Calculated properties

In3Te4 in P-43m, Sn substituting for In, 1 in 12 by PBEsol -> density of states within about 0.4 eV of the Fermi level 0.437 states/eV per atom
MgRu2Ge2 in I4/mmm, (100) surface, 8.4 Å film by HSE06 -> density of states within about 0.2 eV of the Fermi level 0.264 states/eV per atom
Au2Ta3 in No. 139 by PBEsol (remark: doubtful: it relaxed to a cell whose proportions differ from the given one's by over 8%) -> bulk modulus 217 GPa
AuHfN in No. 166 by SevenNet-l3i5 (machine-learned potential) -> energy of formation -1.07 eV/atom
F6RuTl in No. 166, (11-20) face, film 15.5 angstroms in thickness by SCAN+rVV10 -> ionization energy 8.50 eV
Ga2YZn2 in No. 129, neutral missing Ga atom (4-fold site), 30-atom simulation cell, with respect to the elemental phases by PET-MAD-S 1.6 (machine-learned potential) -> defect formation energy 0.88 eV
ClHf2Pd2Te7 in No. 12, small pair separation by HSE06 -> density of states within about 0.4 eV of the Fermi level 0.277 states/eV per atom
Ag5AlPd3 in No. 44 by LAK -> density of states within about 0.4 eV of the Fermi level 0.273 states/eV per atom